Computed values

SrAl2S4 [Cccm] by DFT (r2SCAN) => highest polar LO phonon frequency 518 cm⁻¹
Ga4CuPdSc2 [#38] by DFT (r2SCAN) => Eliashberg coupling constant λ 0.26, relative contribution of the three lowest phonon branches to λ 21 %, superconducting transition temperature 0.00 K, anisotropic superconducting transition temperature 0.00 K, renormalized Sommerfeld coefficient γ_0(1 + λ_ep) 7.3 mJ/(K² mol of formula units), DOS at E_F summed over both spin channels 0.30 per eV per atom